DFT results

Hf2NbSi2 (hafnium niobium silicide) (P4/mbm), (201) surface, top layer Si, then Hf; DFT-r2SCAN; specific surface energy 2.26 J m⁻²